Computed values

| Crystal | Symmetry | System | Method | Remark | Specific surface energy [J m-2] | measured |
|---|---|---|---|---|---|---|
| Ga2STe2 | Imm2 | (100) surface, 12.3 Å film | SG4 | doubtful: it includes the strain energy of another functional's geometry | 0.34 | - |
| Ca₂Cu₂Ga | Immm, orthorhombic | (100) slab, film thickness 8.5 Å | LDA | - | 1.26 | - |
| BaCdAsF | P4/nmm | (100) surface, 10.9 Å film | WC | doubtful: it includes the strain energy of another functional's geometry | 0.76 | - |
| zinc monoselenide | R3m, rhombohedral | (112̄0) slab, film thickness 6.0 Å | MACE-MPA-0+D3(BJ) (machine-learned potential) | - | 0.55 | ZnSe (F-43m): surface energy 0.6 J/m² ((110) face, fracture energy, fracture experiments) |
| ferrous niobate | C2/m, monoclinic | (001) slab, film thickness 6.0 Å | LDA+U | doubtful: it includes the strain energy of another functional's geometry | 1.38 | - |
| NbPd₄ | I4/m, tetragonal | (100) slab, film thickness 15.6 Å | SevenNet-l3i5 (machine-learned potential) | - | 1.86 | - |
| CsClF₂ | C2/m, monoclinic | (100) slab, film thickness 12.5 Å | PBEsol | - | 0.07 | - |
| zinc telluride | P4₂/mnm, tetragonal | (100) slab, film thickness 18.5 Å | HSE06 | - | 0.16 | ZnTe (F-43m): surface energy 0.56 J/m² ((110) face, fracture energy, fracture experiments) |
| Cd₂Hg₃S₂Te₃ | R3m, rhombohedral | (112̄0) slab, film thickness 8.8 Å | SCAN+rVV10 | doubtful: it includes the strain energy of another functional's geometry | 0.24 | - |
| ZrIrSi | Pnma | (100) surface, 13.0 Å film | PBEsol | - | 2.78 | - |
| SrLa₂Sn₂ | P4/mbm, tetragonal | (100) slab, film thickness 9.0 Å | SG4 | doubtful: it includes the strain energy of another functional's geometry | 0.88 | - |
| CsAcSSe | R3m, rhombohedral | (112̄0) slab, film thickness 4.5 Å | r2SCAN | - | 0.47 | - |
| AgCu8 | R-3 | (10-11) surface, 11.3 Å film | EAM (force field) | - | 1.50 | - |
| Sr4Mg3Al | P4/mmm | (110) surface, 14.3 Å film | HSE06 | doubtful: it includes the strain energy of another functional's geometry | 0.52 | - |
| La3BiSe2 | P-3m1 | (10-10) surface, 3.8 Å film | SevenNet-l3i5 (machine-learned potential) | - | 0.81 | - |
| CaScAu₄ | P4/mmm, tetragonal | (110) slab, film thickness 10.1 Å | r2SCAN | - | 0.83 | - |
| BaCaCdAs₂ | Cmc2₁, orthorhombic | (010) slab, film thickness 8.8 Å | r2SCAN+D3(BJ)-ATM | - | 0.80 | - |
| MgHg3SeTe3 | R3m | (11-20) surface, 4.5 Å film | PBEsol | - | 0.18 | - |
| SrMg₂As₂ | P3̄m1, trigonal | (101̄1) slab, film thickness 13.5 Å | BEEF-vdW | - | 0.55 | - |
| Zr₂Ta₃C₅ | I4/mmm, tetragonal | (001) slab, film thickness 11.3 Å | MACE-MPA-0 (machine-learned potential) | - | 1.84 | - |
| U2Co2Sn | P4/mbm | (100) surface, 3.6 Å film | LDA | doubtful: it includes the strain energy of another functional's geometry | 2.18 | - |
| inverse Heusler Fe₂CoGe | - | (110) slab, film thickness 6.0 Å | HSE06 | doubtful: it includes the strain energy of another functional's geometry | 1.20 | - |
| CaMg2Zn9 | C2/m | (100) surface, 12.7 Å film | HSE06 | doubtful: it includes the strain energy of another functional's geometry | 0.91 | - |
| SrI2-type europous iodide | - | (001) slab, film thickness 8.1 Å | PET-OMat-S+D3(BJ) (machine-learned potential) | - | 0.41 | - |
| Ta₄Pd | Fmmm, orthorhombic | (010) slab, film thickness 9.0 Å | r2SCAN | - | 2.42 | - |
| SrIr₂As₂ | I4/mmm, tetragonal | (100) slab, film thickness 4.0 Å | PET-OMat-S (machine-learned potential) | - | 0.77 | - |
| LuCuAl | P6̄2m, hexagonal | (101̄0) slab, film thickness 6.0 Å | BEEF-vdW | doubtful: it includes the strain energy of another functional's geometry | 1.58 | - |
| sodium hexafluoroscandate | P2₁/c, monoclinic | (001) slab, film thickness 8.1 Å | HISS | doubtful: it includes the strain energy of another functional's geometry | 0.40 | - |
| Lu2BiO2 | I4/mmm | (101) surface, 10.9 Å film | r2SCAN | - | 1.04 | - |
| Rh₂WO₆ | P4₂/mnm, tetragonal | (001) slab, film thickness 9.0 Å | r2SCAN | - | 1.62 | - |
| LaAgOSe | P4/nmm, tetragonal | (100) slab, film thickness 8.2 Å | MACE-MPA-0 (machine-learned potential) | - | 0.79 | - |
| CrRu₃ | Pmmn, orthorhombic | (001) slab, film thickness 9.2 Å | MACE-MPA-0 (machine-learned potential) | - | 2.62 | - |